{"formula": "hexagonal lanthanum(III) oxide", "sg": "P-3m1, No. 164", "case": "aluminum-for-lanthanum substitution (Al_{La}), q = +1, S = 1/2, approximate Cs symmetry", "xc": "r2SCAN on HSE06 geometries", "summed spin population Σρ(Al) [electrons]": 0.00, "summed spin population Σρ(La) [electrons]": -0.01, "summed spin population Σρ(O) [electrons]": 1.01}
{"formula": "gaseous CH2CHNCH2", "case": "10 Pa partial pressure, N2 buffer gas at 100 Pa", "xc": "unimolecular rate theory on PBE0-D3(BJ)", "remark": "the same calculation in ωB97M-V missed its lab check on main-group rates; faster routes may be missing", "log10 of the upper limit to the total single-step unimolecular decomposition rate in s⁻¹ at 100 °C": -31.8, "log10 of the upper limit to the total single-step unimolecular decomposition rate in s⁻¹ at 200 °C": -21.2, "log10 of the upper limit to the total single-step unimolecular decomposition rate in s⁻¹ at 300 °C": -14.5, "log10 of the upper limit to the total single-step unimolecular decomposition rate in s⁻¹ at 400 °C": -9.8, "T at which k_uni,max = 0.01 s⁻¹ (upper bound, all one-step unimolecular decomposition channels) [°C]": 705}
{"formula": "bare Ru(0001) versus amorphous Si3N4 with 4.3 F and 4.3 NH per nm²", "case": "initial uptake of tricarbonyl(trimethylenemethane)ruthenium after the inhibitor (dimethylamino)trimethylsilane (100 Pa; a full layer wherever it stays), precursor supplied at 10 Pa", "xc": "transition-state theory on rev-vdW-DF2//r2SCAN+rVV10 (no better than guessing on published processes)", "remark": "this method missed its lab check on sticking probabilities; first steps on ideal surfaces, not a film's selectivity; one patch of a glass that a learned potential made; the limits are for a further step that takes 1 s or no time; the slab has a lower form; this approach missed its lab check on selectivity; uptake on Ru(0001) is rough; uptake on fluorinated Si3N4 may be too low", "lower limit of log10 of the uptake rate on Ru(0001) over that on fluorinated Si3N4 (250 °C)": -3.1, "lower limit of log10 of the uptake rate on Ru(0001) over that on fluorinated Si3N4 (350 °C)": -2.7, "upper limit of log10 of the uptake rate on Ru(0001) over that on fluorinated Si3N4 (250 °C)": -0.2, "upper limit of log10 of the uptake rate on Ru(0001) over that on fluorinated Si3N4 (350 °C)": 0.5}
{"formula": "Si dangling bond (backed by two Ge and one O) with added S near the interface of HfO2/SiO2 on Si0.75Ge0.25(001) strained to Si", "case": "0.4 Å into Si0.75Ge0.25 from interface 4, the lower-side (001) Si0.75Ge0.25–SiO2 interface", "xc": "r2SCAN meta-GGA", "remark": "one site in one model; the site was built around H, so may be tight; a lower structure may be missing; not checked against measurements", "E_bind of S (isolated-atom reference, positive = stable against loss of the atom), same charge -1 with and without the atom [eV]": 4.93, "binding energy of S in the p-type limit (E_F at the Si0.75Ge0.25 VBM, free-atom reference, positive if bound) [eV]": 4.45, "energy gain on capture of a neutral S atom from vacuum (Fermi level at the centre of the Si0.75Ge0.25 gap, positive if exothermic) [eV]": 4.74, "S binding energy E_b (free-atom reference, positive if bound, E_F at the Si0.75Ge0.25 CBM) [eV]": 4.93}
{"formula": "bare CoSi2(111), ending in a Si-Co-Si trilayer", "case": "Cl atom (bonded to Ta; Cl-Ta 2.28 Å; one of 2 alike) of intact adsorbed TaCl5, coverage 0.91 per nm²", "xc": "r2SCAN+rVV10", "remark": "at best metastable, as a reacted form is lower", "height relative to the topmost heavy atom of the surface before adsorption [Å]": 2.7}
{"formula": "V_O + N near the interface of a-HfO2 on a-InGa3Zn2O8", "case": "2.0 Å into the a-HfO2 from interface 1", "xc": "HSE06 hybrid DFT", "remark": "one site in one model", "net spin magnetic moment in charge state +2 [μB]": 1, "shortest bond length of the N atom, to O, charge state +2 [Å]": 1.344, "Q(N) from IAO analysis, charge state +2 [e]": -0.46, "maximum Hirshfeld spin moment on a single atom (N), charge state +2 [μB]": 0.59}
{"formula": "second transition state in the aqueous oxidation of the Si-C bond of Si(OSiH3)3-CH3 (a cluster model of a low-k organosilicate) by H2O2 with F⁻", "case": "3 further explicit waters, etchant at 1 mol/L, its parts already together, multistep oxidation; at this point: C-O forms, Si-C breaks, O-O breaks and H transfer", "xc": "B3LYP-D4/C-PCM", "silicon–carbon separation along the bond to the leaving group [Å]": 2.028, "magnitude of the imaginary frequency ν‡ [1/cm]": 587}
{"formula": "hydroxylated monoclinic HfO2(-111), with 2.3 terminal OH and 2.3 bridging OH per nm²", "case": "intact adsorbed thiophene, coverage 0.76 per nm²", "xc": "r2SCAN on r2SCAN+rVV10 geometries", "E_vac(with adsorbate) − E_vac(without adsorbate) [eV]": -0.25}
{"formula": "2×1 reconstruction of the clean Si(001) surface", "case": "reaction AsH3(g) → AsH2* + H* (dissociative adsorption) at the two atoms of one dimer (bare Ge and bare Ge), periodic surface cell, 2.36 nm²", "xc": "transition-state theory on HSE06-D3(BJ)//r2SCAN+rVV10", "remark": "r2SCAN+rVV10 missed its lab check on barriers; the adsorbed state is at another site", "log₁₀ of the first-order rate constant for reaction from the adsorbed state, in s⁻¹, at 400 °C": 6.1, "log₁₀ of the first-order rate constant for reaction from the adsorbed state, in s⁻¹, at 600 °C": 7.6, "log₁₀ of the first-order rate constant for reaction from the adsorbed state, in s⁻¹, at 800 °C": 8.6, "log₁₀ of the first-order rate constant for reaction from the adsorbed state, in s⁻¹, at 1000 °C": 9.2}
{"formula": "amorphous phase of In-Ga-Zn-O with 1:1:2 cation stoichiometry", "case": "O atom (bonded to 1 In, 1 Ga and 1 Zn; 3.81 Å from the defect) at interstitial H (charge -1; as a hydroxyl; nearest metals Zn at 2.5 Å, In at 2.6 Å, Zn at 2.6 Å, Zn at 2.9 Å and Zn at 3.0 Å)", "xc": "LAK on r2SCAN geometries", "remark": "such values missed their lab check; a learned potential made the glass; it may ionize in a larger cell; metals trap two of the electrons, and in HSE06 such forms are almost never as stable as charge +1; includes a lasting rearrangement of the glass", "electric quadrupole coupling constant C_Q of the O-17 nucleus [MHz]": 5.13}
{"formula": "aqueous cleavage of the Si-N bond of Si(NH2)2F-NHSiH3 (a cluster model of silicon nitride) by acetic acid", "case": "1 M etchant, 3 more waters treated explicitly, associative channel", "xc": "r2SCAN-D4/SMD//B3LYP-D4", "remark": "this method missed its lab check", "ΔG (separated reactants → TS4, Si–O bond forms, T = 25 °C) [kJ/mol]": -20.1, "Gibbs free energy of the fourth intermediate (adduct) relative to the separated reactants at 25 °C [kJ/mol]": -49.4, "relative Gibbs energy of intermediate 5 (adduct, 25 °C, separated reactants = 0) [kJ/mol]": -18.9, "Gibbs energy of the sixth transition state relative to the separated reactants (H transfer, 25 °C) [kJ/mol]": -18.1, "Gibbs energy at 25 °C of the sixth reaction intermediate (adduct) minus that of the separated reactants [kJ/mol]": -17.6, "Gibbs energy of the seventh transition state relative to the separated reactants (Si-N breaks, 25 °C) [kJ/mol]": -1.8}
{"formula": "Si3N4", "case": "recoiling N atom, β-Si3N4 structure, off the threefold axes, bonded to 3 Si, 182-atom cell at 0 K, kicked along [-0.28 -0.4 0.68 1], 27° from pointing at a bonded neighbour, on a line that passes 0.5 Å from the N atom 2.8 Å ahead, one trajectory after a recoil of 27.1 eV", "xc": "r2SCAN molecular dynamics", "kinetic energy of the primary knock-on atom at 2.33 fs [eV]": 22.44, "kinetic energy of the primary knock-on atom at 3.51 fs [eV]": 16.42, "kinetic energy of the primary knock-on atom at 5.44 fs [eV]": 10.18, "kinetic energy of the primary knock-on atom at 7.92 fs [eV]": 11.85, "kinetic energy of the primary knock-on atom at 11.44 fs [eV]": 9.85, "kinetic energy of the primary knock-on atom at 17.18 fs [eV]": 7.03}
{"formula": "W on the Al site at the Σ3 (112)[1-10] symmetric tilt grain boundary of CsCl-type RuAl", "case": "with 1.15 solute atoms per square nanometre", "xc": "PBEsol + Landauer transport", "remark": "the same calculation in r2SCAN missed its lab check on pure metals' clean boundaries; may not be converged", "increase in resistance-area product over the clean boundary [fΩ m²]": 0.060, "specific resistance (resistance × area) [fΩ m²]": 0.682, "electron reflection coefficient R (mean) [%]": 48.2, "Landauer G/A [×10¹⁵ S/m²]": 0.7070}
{"formula": "H-covered GaN(0001)", "case": "reaction NH3(g) + H* → NH2* + H2(g) (exchange with a surface group; the molecule's H atom bonds to the surface group's H atom, and the rest of the molecule stays on the surface) at a surface Ga atom, H on three top atoms in four, 1.05 nm² cell", "xc": "transition-state theory on RPBE//r2SCAN+rVV10", "remark": "not checked against measurements", "common logarithm of the barrier-crossing frequency per free site, in s⁻¹, from the gas at 1 Torr and 700 °C": 2.0, "common logarithm of the barrier-crossing frequency per free site, in s⁻¹, from the gas at 1 Torr and 900 °C": 2.4, "common logarithm of the barrier-crossing frequency per free site, in s⁻¹, from the gas at 1 Torr and 1100 °C": 2.8, "log₁₀ of the first-order rate constant for reaction from the adsorbed state, in s⁻¹, at 700 °C": 6.6, "log₁₀ of the first-order rate constant for reaction from the adsorbed state, in s⁻¹, at 900 °C": 7.9, "log₁₀ of the first-order rate constant for reaction from the adsorbed state, in s⁻¹, at 1100 °C": 8.8}
{"formula": "gas-phase reaction [Zn(OMe)2]2 → 2 Zn(OMe)2", "xc": "a collision-limit estimate on CCSD(T)//PBE0-D3(BJ)", "remark": "not checked against measurements", "log10 of an upper bound on the high-pressure rate constant in s⁻¹ at 200 °C": -2.4, "log10 of an upper bound on the high-pressure rate constant in s⁻¹ at 300 °C": 1.2, "log10 of an upper bound on the high-pressure rate constant in s⁻¹ at 400 °C": 3.8}
{"formula": "GeSi3", "sg": "P-4m2", "case": "Ir on Ge's site, an ordered alloy, in the growth that favours it most, with chemical potentials relative to the elements of -1.78 eV for Ir and 0 eV for Ge", "xc": "r2SCAN with HSE06 band edges", "remark": "the defect may not keep this charge in a larger cell; not checked against measurements", "charge-state -2 formation energy (E_F at the VB maximum) [eV]": 4.45}
{"formula": "zinc-blende GaAs", "sg": "F-43m", "case": "Cr on Ga's site, net spin 3 μB at charge 0 and 4 μB at charge -1", "xc": "HISS", "remark": "such values missed their lab check", "Franck–Condon relaxation energy in charge state 0 after a vertical transition from charge state -1 [eV]": 0.15, "dimensionless Huang–Rhys coupling constant S for the defect relaxing in charge state 0 from its charge -1 geometry": 11, "ħΩ (charge 0, 0/-1 configuration coordinate) [meV]": 14, "Franck–Condon relaxation energy in charge state -1 after a vertical transition from charge state 0 [eV]": 0.15, "dimensionless Huang–Rhys coupling constant S for the defect relaxing in charge state -1 from its charge 0 geometry": 10, "ħΩ (charge -1, 0/-1 configuration coordinate) [meV]": 14}
{"formula": "uncovered Mo(110) substrate", "case": "one impact of a neutral 5 eV H atom, normally incident, aimed 0.87 Å from a top-layer Mo atom and 0.84 Å from one 2.1 Å deep, substrate temperature 0 K, depths relative to the highest substrate atom, negative above it", "xc": "r2SCAN molecular dynamics", "remark": "the total energy wasn't well conserved; one trajectory, not a mean; leaves out the loss to the electrons, which may be larger", "potential energy change ΔV at 75.2 fs along the trajectory [eV]": 0.25}
{"formula": "low-density a-InGaZnO4 (ρ = 4.75 g/cm³)", "case": "O atom (bonded to 1 In, 1 Ga and 1 Zn at 1.83 to 2.09 Å), quenched, defect-free, sample ID 3", "xc": "r2SCAN with semicore states", "remark": "such values missed their lab check; a learned potential made the glass", "electric quadrupole coupling constant C_Q of the O-17 nucleus [MHz]": 4.39}
{"formula": "Cl in place of one Sc atom 0.2 Å below the Al/Sc-terminated Al3Sc(111) surface", "case": "Cl relaxes off the site", "xc": "RPBE on rescaled rev-vdW-DF2 geometries", "remark": "the same calculation in rev-vdW-DF2 missed its lab check on pure metals", "incorporation energy of Cl in place of Sc (Cl supplied by gaseous HCl minus ½ H2, displaced atom going to crystalline Sc) [eV]": 1.08, "segregation energy E_seg with respect to the same type of site at a depth of 4.9 Å (negative if this site is favoured) [eV]": -3.46}
{"formula": "bare TiN(100) surface", "case": "ordered monolayer of the thiol C2H6S (R-SH → RS* + ½ H2, R = ethyl)", "xc": "optB88-vdW on rev-vdW-DF2 geometries", "remark": "not checked against measurements; a small difference, which magnifies errors", "differential reaction energy per molecule from 3.20 to 3.74 molecules/nm² (negative = favorable) [eV]": -1.3, "differential reaction energy per molecule from 3.74 to 4.48 molecules/nm² (negative = favorable) [eV]": -1.5}
{"formula": "B1 magnesia", "case": "antimony-for-magnesium substitution (Sb_{Mg}), charge state +1", "xc": "r2SCAN meta-GGA", "Sb displacement from the ideal lattice site [Å]": 0.00}
{"formula": "ferroelectric Pca2_1 Hf0.5Zr0.5O2(001) film sandwiched between W(110) electrodes under short-circuit conditions", "case": "8 cation planes thick, ordered alloy, bcc W strained to fit the film, abrupt single-domain model, polarization counted from cubic fluorite, with 1/2 H added for each outermost cation at its top interface, polarized toward the top interface, at the interface that the polarization points away from", "xc": "r2SCAN+rVV10", "remark": "not checked against measurements", "area-normalised count of contacts from film oxygen to electrode tungsten [per nm²]": 18.9, "shortest O(film)–W(electrode) distance [Å]": 2.07, "mean interfacial bond length between film O and electrode W [Å]": 2.18, "area-normalised count of contacts from film zirconium to electrode tungsten [per nm²]": 13.9, "shortest Zr(film)–W(electrode) distance [Å]": 2.94, "mean interfacial bond length between film Zr and electrode W [Å]": 3.41}
{"formula": "amorphous Al2O3 with 7.2 OH per nm²", "case": "reaction O-H* + Hf(OtBu)4 → O-Hf(OtBu)3* + tBuOH (Hf(OtBu)4 = tetrakis(tert-butoxo)hafnium), 2.22 nm² cell", "xc": "r2SCAN+rVV10", "remark": "this method missed its lab check on barriers; an approximate top, which may be no true saddle; includes a surface proton's move; one patch of a glass that a learned potential made; other bonds change too; the slab has a lower form", "E_a from the adsorbed state [eV]": 0.23}
{"formula": "SnF4(001)", "case": "top Sn atom (originally bonded to 6 F) carrying 3 SCH3 (the surface has 3 F fewer), 1.65 nm² cell", "xc": "r2SCAN+rVV10", "remark": "a state may be metastable", "Bader charge on Sn [e]": 2.19, "total Bader charge of the ligands [e]": -0.79, "outward movement of the Sn atom [Å]": 0.74, "minimum Sn-surface bond length [Å]": 2.10, "number of unbroken bonds between the Sn atom and the surface": 2}
{"formula": "Cu(iPr-amd) adsorbed on Cu(111)", "case": "iPr-amd: N,N'-diisopropylacetamidinate", "xc": "r2SCAN+rVV10//rev-vdW-DF2", "remark": "the same calculation in rev-vdW-DF2 missed its lab check on binding energies", "harmonic Gibbs free energy of adsorption at 10 Pa and 200 °C [eV]": -2.02, "harmonic Gibbs free energy of adsorption at 10 Pa and 300 °C [eV]": -1.71, "harmonic Gibbs free energy of adsorption at 10 Pa and 400 °C [eV]": -1.40}
{"formula": "the gas-phase dissociative electron attachment e⁻ + SnH3I → SnH2I⁻ + H", "xc": "B2GP-PLYP-D3(BJ)//ωB97X-D3(BJ)", "remark": "not checked against measurements", "thermochemical reaction threshold ΔE(0 K) [eV]": 0.35}
{"formula": "the aqueous cleavage of the Sn-O bond of Sn(OH)3-OSn(OH)3 (a cluster model of SnO2) by two HF", "case": "3 further explicit waters, etchant at 1 mol/L, its parts already together, a path on which the metal first binds the new group", "xc": "r2SCAN-D4/SMD//B3LYP-D4", "remark": "this method missed its lab check; the change with temperature is unreliable; the metal has fewer neighbors than in many solids, so may react far more easily than its film; the metal may hold too few waters; ωB97M-V's barriers on metals are below measured ones; forms with a further bridge, which can be much lower, were left out", "log10 of the per-bond transition state theory rate in s⁻¹ at 80 °C with 1 M preformed etchant complex": 2.9}
{"formula": "wurtzite Al0.75Sc0.25N with Y on 4.17% of the cation sites", "case": "stress-free, one quasi-random Al34Sc12Y2N48 cell", "xc": "DFT (PBEsol)", "remark": "the same calculation in r2SCAN+rVV10 missed its lab check", "ε_xx^∞ (x ⊥ c)": 5.35, "electronic contribution-only relative permittivity ε_∞,33, 3 ∥ c": 5.59}
{"formula": "amorphous phase of In-Ga-Zn-O with 4:1:1 cation stoichiometry", "case": "O atom (bonded to 2 In, 1 Ga and 1 Zn at 1.87 to 2.24 Å), quenched, defect-free, sample ID 4", "xc": "r2SCAN meta-GGA", "remark": "such values missed their lab check; a learned potential made the glass", "electric quadrupole coupling constant C_Q of the O-17 nucleus [MHz]": 1.95, "quadrupole asymmetry parameter η": 0.32}
{"formula": "gas-phase reaction Zn(OEt)2 + H2O → Zn(OH)(OEt) + EtOH", "xc": "transition-state theory on ωB97M(2)//PBE0-D3(BJ)", "remark": "not checked against measurements; the saddle lies below the separated products; the reactants first form a complex; the barrier from the reactants' complex may be much higher", "decadic logarithm of the rate per molecule (s⁻¹) at T = 200 °C with 100 Pa of the co-reactant": 4.2, "decadic logarithm of the rate per molecule (s⁻¹) at T = 300 °C with 100 Pa of the co-reactant": 3.8, "decadic logarithm of the rate per molecule (s⁻¹) at T = 400 °C with 100 Pa of the co-reactant": 3.6}
{"formula": "a regular As-As bond with added 2 H near the interface of Al2O3 on As-terminated In0.5Ga0.5As(001)", "case": "1.2 Å into the In0.5Ga0.5As from interface 1, the upper As-terminated (001) face of In0.5Ga0.5As against Al2O3", "xc": "HSE06 hybrid DFT", "remark": "one site in one model", "net spin magnetic moment in charge state +1 [μB]": 1, "maximum Hirshfeld spin moment on a single atom (As), charge state +1 [μB]": 0.59}